Q: What does PET-OMAD-S (machine-learned potential) give for half-Heusler SnIrTa?
A: The formation energy from the elements is -0.49 eV/atom.